Calculated properties

r2SCAN+rVV10 predicts that an O vacancy near the interface of amorphous Al2O3 on amorphous InGa3Zn2O8 (0.3 Å into the amorphous InGa3Zn2O8 from interface 1, total charge 0, reaction: the O vacancy + H2 → 2 H on its cations) (remark: one path at one site in one model; not checked against measurements) has an energy of the initial state with respect to the neutral site plus free H₂ of 0.26 eV and an E_TS − E(site⁰) − E(H₂, gas) of 1.65 eV. r²SCAN gives an O atom (bonded to 2 In and 1 Zn; 2.73 Å from the defect) at interstitial H (charge -1; as H on metal; nearest metals Zn at 1.6 Å, Zn at 2.6 Å, Ga at 2.7 Å, Zn at 3.1 Å and In at 3.1 Å) in a-InGaZnO₄ (low density, 5.24 g/cc) (remark: such values missed their lab check; a learned potential made the glass; usually not the lowest form at this charge) a ¹⁷O quadrupole coupling constant (C_Q) of 5.61 MHz and an asymmetry η_Q of the quadrupole coupling tensor of 0.88. GGA-PBEsol gives the Σ29 (423)[11-2] symmetric tilt grain boundary in rock-salt MgO (remark: not checked against measurements) a W_sep of 2.58 J m⁻². PBE0-D3(BJ) predicts that gaseous HfH2 has a dipole moment μ of 1.27 D, an ε_HOMO of -5.22 eV, a theoretical energy difference between the LUMO and the HOMO of 3.39 eV, a vibrational zero-point energy of 23.9 kJ/mol, a S°(298 K) of 235 J/(mol K) and a harmonic wavenumber of the strongest infrared band of 1677 1/cm.